Simulation summary

When In_i in amorphous Si$_{4}$O$_{5}$N$_{2}$ (charge +2, Fermi level at mid-gap, mean over cells' lowest sites) is calculated with r2SCAN meta-GGA (remark: not checked against measurements; a learned potential made the glass), the solution energy (against bulk In) is 2.91 eV and the solution energy (against a free In atom) is 0.52 eV.
When a Si interstitial in MoN in No. 62 is calculated with r2SCAN meta-GGA (remark: not checked against measurements; the perfect host can distort, which makes this less sure), the solution energy (against bulk Si) is 6.41 eV.
We ran PBE0-D3(BJ) on r²SCAN+rVV10 geometries on one CO2 molecule in amorphous carbon-doped silicon oxide (SiCOH) with a methyl/Si molar ratio of one third (represented by Si$_{30}$C$_{10}$O$_{55}$H$_{30}$) (at one cell's lowest site, centred 3 Å from the nearest atom of the undisturbed glass, closest contact O to H 2.72 Å) (remark: not checked against measurements; the glass is a bond-switching model) and found that its solution energy (from the free gas, negative if bound) is -0.36 eV.
We ran r²SCAN on r²SCAN+rVV10 geometries on one Xe atom in amorphous sp²-BN (at one cell's lowest site, centred 3.12 Å from the nearest atom of the undisturbed glass, closest contact Xe to B 3.16 Å) (remark: not checked against measurements; the glass is a bond-switching model) and found that its solution energy (from the free gas, negative if bound) is 0.34 eV.